{"formula": "monoclinic hafnium dioxide", "case": "O-site C, charge -1, spin 1/2, on the O site with 4 Hf at a mean 2.20 Å, about C1 symmetry, nucleus: Hf with 6 O at 2.05 to 2.29 Å and 1 C at 2.18 Å, 2.18 Å from the atom with the most spin", "xc": "DD-PBE0 on HSE06 geometries", "remark": "this charge is never the stable one; the isotropic part lacks core polarization", "¹⁷⁷Hf Fermi contact hyperfine interaction [MHz]": 36.3, "¹⁷⁷Hf dipolar HFC A_dip (A∥ = A_iso + 2A_dip) [MHz]": 5.34}